crystal; case; method; remark; dissociation energy at 0 K [eV]
gas-phase dissociation SiF2(OEt)⁺ → SiF2 + OEt⁺ (rearranged); -; ωB97M-V//ωB97X-D3(BJ); not checked against measurements; 1.29
Rh(PF3)2⁺ + H dissociation pathway of isolated RhH(PF3)2⁺; -; ωB97M-V//ωB97X-D3(BJ); not checked against measurements; 2.37
fragmentation pathway [SiH3I]⁺ → SiH3 + [I]⁺ (gas phase); -; ωB97M-V//ωB97X-D3(BJ); not checked against measurements; 4.00
gas-phase dissociation AlCl2(NHMe)⁺ → AlCl2⁺ + NHMe; -; ωB97M-V//ωB97X-D3(BJ); not checked against measurements; 3.07
splitting of a free, rearranged MnOCl⁺ ion into neutral MnO and a singly charged chlorine cation; -; ωB97M-V//ωB97X-D3(BJ); "not checked against measurements; a ground state's spin is unsure"; 6.97
gas-phase dissociation Ti(NMe2)2(OH)⁺ → Ti(NMe2)(OH) + NMe2⁺; -; ωB97M-V//ωB97X-D3(BJ); "not checked against measurements; a ground state's spin is unsure; the ion is taken intact, though it has a lower isomer"; 6.18
the gas-phase dissociation CH2=CF⁻ → CH2C⁻ + F; parent molecule: 1-fluorovinyl radical; ωB97M-V//ωB97X-D3(BJ); not checked against measurements; 4.95
H2O loss from the weakly bound gas-phase complex InH(OH2)⁻ to give InH⁻; -; ωB97M-V//ωB97X-D3(BJ); not checked against measurements; 0.41
gas-phase CO elimination from Ru(C2H4)(CO)2⁻ yielding Ru(C2H4)(CO)⁻; -; ωB97M-V//ωB97X-D3(BJ); not checked against measurements; 2.14
SbBr⁺ + F dissociation pathway of isolated SbFBr⁺; -; ωB97M-V//ωB97X-D3(BJ); not checked against measurements; 4.17
HfO(OH)⁻(g) → Hf(OH)(g) + O⁻(g); -; ωB97M-V//ωB97X-D3(BJ); not checked against measurements; 7.29
WH2F2⁺ + F dissociation pathway of isolated WH2F3⁺; -; ωB97M-V//ωB97X-D3(BJ); not checked against measurements; 4.35